Ca-substituted wurtzite ZnO (25% cation-site substitution), (0001)-oriented film at +1% biaxial strain, single Zn36Ca12O48 special quasirandom structure / r²SCAN+rVV10 / volumetric mass density 4.846 g/cm^3 / effective frequency of polar phonons polarised perpendicular to c 389 cm-1 / effective polar phonon frequency along c 321 cm-1
wurtzite AlN doped with Zr (6.25% of cation sites), charge-compensated by cation vacancies (2.08% of cation sites), (0001)-oriented film at -2% biaxial strain, single Al44Zr3N48 special quasirandom structure / r²SCAN+rVV10 / volumetric mass density 3.561 g/cm^3 / effective frequency of polar phonons polarised perpendicular to c 678 cm-1 / effective polar phonon frequency along c 528 cm-1
lanthanum-doped Hf0.5Zr0.5O2 in the polar Pca2_1 phase, La on 6.25% of cation sites with compensating V_O on 1.56% of O sites, fully relaxed, single Hf15Zr15La2O63 SQS / r²SCAN+rVV10 / volumetric mass density 8.097 g/cm^3 / effective frequency of the polar phonons 296 cm-1
wurtzite GaN with Zn on 25% of the cation sites and Ti on 25% of the cation sites, stress-free, one quasi-random Ga24Zn12Ti12N48 cell / r²SCAN+rVV10 / volumetric mass density 5.494 g/cm^3 / effective frequency of polar phonons polarised perpendicular to c 532 cm-1 / effective polar phonon frequency along c 492 cm-1
t-phase (P42/nmc) HfO2 with Si dopants on 3.12% of cation sites and non-charge-compensating vacancies on 1.56% of O sites, fully relaxed, single Hf31SiO63 SQS / r²SCAN+rVV10 / volumetric mass density 10.387 g/cm^3
wurtzite AlN with Zn on 8.33% of the cation sites and Zr on 8.33% of the cation sites, (0001) film at +1% biaxial strain, one quasi-random Al40Zn4Zr4N48 cell / r²SCAN+rVV10 / volumetric mass density 3.738 g/cm^3 / effective frequency of polar phonons polarised perpendicular to c 614 cm-1 / effective polar phonon frequency along c 517 cm-1
solid Zn2(C7H14NS2)4 (C7H14NS2 has SMILES CCCCCCNC(=S)[S-]), crystalline molecular solid, P-1 symmetry, primitive-cell Z = 1 / rev-vdW-DF2 / volumetric mass density 1.493 g/cm^3
t-phase Hf0.5Zr0.5O2 (P42/nmc) doped with 6.25% Y (cation-site basis) and 3.12% F (anion-site basis), fully relaxed, single Hf15Zr15Y2O62F2 SQS / r²SCAN+rVV10 / volumetric mass density 8.096 g/cm^3 / effective frequency of the polar phonons 197 cm-1
Al3V (space group I4/mmm), randomly placed Al atoms on V sites, D022 structure, 6.2 per 100 lattice sites, or 25% of the V sites / GGA-PBEsol / crystallographic density D_x 3.52 g/cm^3 / volumetric strain with respect to the ideal crystal with an equal number of sites (error bar of at least 0.5 percentage points) 3.1 %
solid Hf(C8H13O3)2(OiPr)2 (C8H13O3 has SMILES CC([O-])=CC(=O)OC(C)(C)C), molecular crystal in the C2/c structure, primitive cell of 2 formula units / rev-vdW-DF2 / volumetric mass density 1.517 g/cm^3 / lattice constant along the unique axis 15.095 Å / lowest zone-centre optical phonon wavenumber 14 cm-1
monoclinic ZrO2 (P21/c) with compensating vacancies on 1.56% of the O sites and 6.25 cat.% La successively filling adjacent cation planes perpendicular to the b axis of the polar phase, no applied stress or strain, modeled with a Zr30La2O63 cell / r²SCAN+rVV10 / volumetric mass density 5.880 g/cm^3 / effective frequency of the polar phonons 332 cm-1
wurtzite AlN with Gd on 8.33% of the cation sites, (0001) film at +3% biaxial strain, one quasi-random Al44Gd4N48 cell / r²SCAN+rVV10 / volumetric mass density 3.789 g/cm^3 / effective frequency of polar phonons polarised perpendicular to c 584 cm-1 / effective polar phonon frequency along c 531 cm-1
ZrO2, tetragonal, S.G. P42/nmc, N on 3.12% of anion sites, compensating O vacancies on 1.56% of O sites, in its most stable orientation for a coherent match to the (111) plane of the polar polymorph under -2% biaxial strain, Zr32O61N2 supercell / r²SCAN+rVV10 / volumetric mass density 6.108 g/cm^3 / effective frequency of the polar phonons 212 cm-1
monoclinic Hf0.5Zr0.5O2 of space group P21/c doped with La (12.5% of cation sites) and Si (6.25% of cation sites), compensated by vacancies on 3.12% of O sites, fully relaxed, single Hf13Zr13La4Si2O62 SQS / r²SCAN+rVV10 / volumetric mass density 7.379 g/cm^3 / effective frequency of the polar phonons 320 cm-1
strontium-doped ZrO2 in the polar Pca2_1 phase, Sr on 3.12% of cation sites with compensating V_O on 1.56% of O sites, (001)-oriented film at +1% biaxial strain, single Zr31SrO63 special quasirandom structure / r²SCAN+rVV10 / volumetric mass density 5.880 g/cm^3 / effective frequency of the polar phonons 290 cm-1
HfO2 in the monoclinic P21/c structure with 3.12% O-site vacancies, uncompensated, in its most stable orientation for a coherent match to the (111) plane of the polar polymorph under 0% biaxial strain, Hf32O62 supercell / r²SCAN+rVV10 (remark: the monoclinic phase is strongly distorted) / volumetric mass density 10.001 g/cm^3 / effective frequency of the polar phonons 282 cm-1